Calculated properties

compound & system & functional & remark & electric quadrupole coupling constant C_Q of the O-17 nucleus [MHz] & EFG tensor asymmetry \\
\hline
amorphous InGaZnO4 (cooled at 270 K/ps) & O atom (bonded to 2 In and 2 Zn; 3.71 Å from the defect) at an O vacancy holding one H (charge -1; as H on metal; the missing O was bonded to 1 In, 1 Ga and 1 Zn; nearest metals Zn at 1.6 Å, In at 2.0 Å, Ga at 2.5 Å, Zn at 3.1 Å and Zn at 3.5 Å) & r2SCAN & such values missed their lab check; a learned potential made the glass; it may ionize in a larger cell; metals trap two of the electrons, and in HSE06 such forms are almost never as stable as charge +1; includes a lasting rearrangement of the glass & -2.65 & 0.81 \\